First-principles data

1. NF3 adsorbed on bare Si(100), with buckled dimers (p(2×2)), coverage 0.85 per nm², reacted: split into N (on Si) and 3 × F (on Si), 3 F-N bonds opened: rev-vdW-DF2//r2SCAN+rVV10 (remark: the same calculation in r2SCAN+rVV10 missed its lab check; other products may be lower) reactive adsorption energy from the gas (negative if exothermic) -12.57 eV
2. Ga(NMe2)3 adsorbed on α-cristobalite SiO2(101) with 4.9 single silanols per nm², coverage 0.61 per nm², reacted: GaC6H19N3 (with H from the surface, on O): ωB97M-V//r2SCAN+rVV10 (remark: the same calculation in r2SCAN+rVV10 missed its lab check; counts from the monomer, though the vapour can be largely dimers; other products may be lower) reactive adsorption energy from the gas (negative if exothermic) -2.55 eV